Computed values

PBEsol ΔSCF on r2SCAN+rVV10 geometries gives a C atom (in C2H5N; bonded to 3 H and N) of reacted SiMe2(NMe2)2 (split into C4H12NSi (on Ta), C2H5N (on Ta) and H (on Ta)) on bare Ta(110) (coverage 0.81 per nm²) (remark: its lab check passed, but had no case like this; other products may be lower) a C 1s core-level binding energy (CLBE, Fermi-level reference, aligned to one measured peak) of 285.54 eV.